Computed values

1. tetragonal Al₃Hf (space group I4/mmm, No. 139), freestanding (112) thin film (t = 0.47 nm), D0₂₂ structure, 2 atomic layers: r²SCAN Fermi-level DOS per atom 0.241 states/(eV atom)
2. tetragonal tungsten disilicide (space group I4/mmm, No. 139), freestanding (110) thin film (t = 4.09 nm), thickness of 18 atomic planes: RPBE on rescaled r2SCAN geometries Fermi-level DOS per atom 0.220 states/(eV atom)
3. hexagonal Sc₂Al (space group P6₃/mmc, No. 194), antisite mixing between the sublattices, degree of long-range order η = 0.76, 1 for perfect order, 0 for a random alloy: LDA on PBEsol geometries Fermi-level DOS per atom 1.2 states/(eV atom), excess energy per atom over the defect-free crystal 0.071 eV/atom
4. orthorhombic hafnium disilicide (space group Cmcm, No. 63), unsupported Ø 0.82 nm nanowire with [001] axial orientation, made, 12 atoms/cell, cell formula Hf₄Si₈: RPBE on rescaled r2SCAN geometries (remark: functionals differ widely on its moments; another spin state competes) Fermi-level DOS per atom 0.732 states/(eV atom)
5. non-crystalline W₅₄N₃₆O₁₀, amorphized by a melt-quench cycle: GGA-PBEsol (remark: a learned potential made the glass) g(E_F) 0.42 states/(eV atom)
6. trigonal Pt₂Al₃ (space group P3̄m1, No. 164), freestanding (011̄2) thin film (t = 0.21 nm), thickness of 3 atomic planes: PBEsol + non-self-consistent spin-orbit coupling on rescaled r2SCAN geometries Fermi-level DOS per atom 0.252 states/(eV atom)
7. cubic tungsten (space group Im3̄m, No. 229), random distribution of Sn on the W sublattice, 6.0 defects per 100 lattice sites: LDA on PBEsol geometries Fermi-level DOS per atom 0.43 states/(eV atom)
8. cubic ruthenium aluminide (space group Pm3̄m, No. 221), randomly located aluminum vacancy defects (V_Al), defect concentration 12% on the Al sublattice, 6.1 per 100 sites overall, FM starting configuration: r2SCAN on PBEsol geometries (remark: this functional tends to overestimate metals' moments; relaxed without spin) Fermi-level DOS per atom 0.79 states/(eV atom)
9. TaSi2 (space group P6222), free-standing 2.4 nm thick (0001) film, 11 atomic layers: PBEsol on rescaled r2SCAN geometries Fermi-level DOS per atom 0.535 states/(eV atom)
10. cubic iridium (space group Fm3̄m, No. 225), random distribution of Hf on the Ir sublattice, 12.0 defects per 100 lattice sites: LDA on PBEsol geometries Fermi-level DOS per atom 0.83 states/(eV atom)
11. CoAl (space group Pm-3m), randomly placed interstitial O atoms, 2.8 per 100 lattice sites, begun with parallel moments: GGA-PBEsol (remark: the interstitials may not be on their most stable site) Fermi-level DOS per atom 0.39 states/(eV atom)
12. cubic aluminum (space group Fm3̄m, No. 225), random distribution of Mo on the Al sublattice, 2.9 defects per 100 lattice sites: GGA-PBEsol Fermi-level DOS per atom 0.40 states/(eV atom)
13. hexagonal ruthenium metal (space group P6₃/mmc, No. 194), random distribution of Nb on the Ru sublattice, 12.0 defects per 100 lattice sites: r2SCAN on PBEsol geometries Fermi-level DOS per atom 0.78 states/(eV atom)
14. ZrSi2 (space group Cmcm), free-standing 1.56 nm diameter [001] nanowire, 42 atoms per repeat, as Zr14Si28: PBEsol on rescaled r2SCAN geometries (remark: partly reconstructed from the ideal cut) Fermi-level DOS per atom 0.556 states/(eV atom)
15. cubic tantalum monocarbide (space group Fm3̄m, No. 225), unsupported Ø 0.79 nm nanowire with [110] axial orientation, made, 14 atoms/cell, cell formula Ta₇C₇: RPBE on rescaled r2SCAN geometries (remark: functionals differ widely on its moments) Fermi-level DOS per atom 0.677 states/(eV atom)
16. orthorhombic palladium monosilicide (space group Pnma, No. 62), freestanding (010) thin film (t = 0.17 nm), thickness of 1 atomic plane: PBEsol + non-self-consistent spin-orbit coupling on rescaled r2SCAN geometries (remark: as cut, the layer is separate chains rather than a bonded sheet; partly reconstructed from the ideal cut) Fermi-level DOS per atom 0.908 states/(eV atom)
17. YSi (space group Cmcm), randomly placed Y atoms on Si sites, 6.2 per 100 lattice sites, or 12% of the Si sites: LDA on PBEsol geometries Fermi-level DOS per atom 0.69 states/(eV atom)
18. Cu (space group Fm-3m), randomly placed Zr atoms on Cu sites, 2.9 per 100 lattice sites: GGA-PBEsol Fermi-level DOS per atom 0.34 states/(eV atom)
19. cubic nickel monoaluminide (space group Pm3̄m, No. 221), random distribution of Sb on the Al sublattice, 24% of Al sites, equivalent to 11.8 per 100 total lattice sites: LDA on PBEsol geometries (remark: a cell changed shape, which a film might not allow) Fermi-level DOS per atom 0.36 states/(eV atom)
20. cubic titanium mononitride (space group Fm3̄m, No. 225), random distribution of Mo on the Ti sublattice, 24% of Ti sites, equivalent to 12.0 per 100 total lattice sites: r2SCAN on PBEsol geometries Fermi-level DOS per atom 0.34 states/(eV atom)
21. cubic niobium metal (space group Im3̄m, No. 229), freestanding (110) thin film (t = 1.17 nm), 5 atomic planes, ordered array of 6.4 O adatoms per nm² on the upper surface: PBEsol on rescaled r2SCAN geometries Fermi-level DOS normalized per conductor atom 1.31 states/(eV atom)
22. non-crystalline Ru₅₄Ta₃₆C₁₀, amorphized by a melt-quench cycle: GGA-PBEsol (remark: a learned potential made the glass) g(E_F) 0.74 states/(eV atom)
23. cubic cobalt disilicide (space group Fm3̄m, No. 225), freestanding (110) thin film (t = 1.13 nm), 6 atomic planes, ordered array of 5 Cl adatoms per nm² on the upper surface: r²SCAN Fermi-level DOS normalized per conductor atom 0.341 states/(eV atom)
24. orthorhombic dicobalt silicide (space group Pnma, No. 62), randomly located silicon vacancy defects (V_Si), defect concentration 36% on the Si sublattice, 12.0 per 100 sites overall, FM starting configuration: GGA-PBEsol (remark: any ferromagnetism of this host is weak, and may not be real; the lattice partly rebuilt itself on relaxing; a cell changed shape, which a film might not allow; not fully relaxed) Fermi-level DOS per atom 1.0 states/(eV atom)